{"compound": "silicon arsenide", "system": "isolated sheet", "method": "DFT (PBEsol)", "remark": "doubtful: the k-mesh, or the interpolation on it, may be too coarse", "lattice parameter along the a axis [Å]": 3.695, "cell parameter along the b axis [Å]": 20.99}
{"compound": "Ti4Si3Ge", "space_group": "P2/m", "system": "neutral Si vacancy (site 2 of 3), 32-atom cell", "method": "DFT (PBEsol)", "average outward displacement of the defect's nearest neighbors [Å]": -0.018, "maximum change in position of a host atom [Å]": 0.105}
{"compound": "Ni3Fe2Mn(110)", "space_group": "Pmmm", "system": "thickness t = 8.1 Å", "method": "DFT (PBEsol)", "work function φ [eV]": 4.91}
{"compound": "ZrO2", "system": "(101) film, about 15 Å thick, with S for the outermost O", "method": "HSE06@PBE", "conduction band minimum below the vacuum level [eV]": 4.16}
{"compound": "HfNbAlC", "space_group": "P-3m1", "system": "neutral Hf-on-Nb antisite, 32-atom cell, from the pure elements", "method": "AM05", "remark": "doubtful: it includes the strain energy of another functional's geometry", "E_form [eV]": -0.43}
{"compound": "W2GaCuO8", "space_group": "P2", "system": "neutral W vacancy (VW) (6-fold site), 24-atom supercell", "method": "DFT (PBEsol)", "total magnetization of the cell [μB]": 2, "largest atomic spin magnetic moment [μB]": 0.389}
{"compound": "Ti2CN", "space_group": "Pmmn", "method": "DFT (PBEsol)", "volume [Å^3/atom]": 9.6}
{"compound": "ordered Cd0.75Hg0.25S0.75Se0.25", "space_group": "P3m1", "system": "neutral Cd vacancy (VCd) (site 1 of 3), 32-atom supercell", "method": "r2SCAN meta-GGA", "remark": "doubtful: the moment doesn't fit the electron count, so bands are partly filled on this k-mesh", "total magnetization of the cell [μB]": 1.104, "largest atomic spin magnetic moment [μB]": 0.221}
{"compound": "Ga2NbSc", "space_group": "P4/mmm", "method": "MACE-MPA-0 (machine-learned potential)", "volume [Å^3/atom]": 17.5}
{"compound": "GeSi5(100)", "space_group": "Imm2", "system": "d_slab = 3.9 Å, hydrogen termination", "method": "DFT-LDA", "calculated E_g^dir [eV]": 1.974}
{"compound": "rutile vanadium dioxide(100)", "space_group": "P42/mnm", "system": "thickness t = 6.8 Å", "method": "DFT (PBE)", "work function φ [eV]": 5.45, "measured": "VO2 (P21/c): work function = 4.81 eV"}
{"compound": "Cr5W2", "space_group": "C2/m", "method": "DFT (PBEsol)", "lattice parameter along the a axis [Å]": 16.77, "cell parameter along the b axis [Å]": 4.109, "c-axis lattice parameter [Å]": 2.575, "calculated density [g/cm^3]": 11.81, "mean nearest-neighbour distance [Å]": 2.488, "angle β between the conventional lattice vectors a and c [degrees]": 95.79}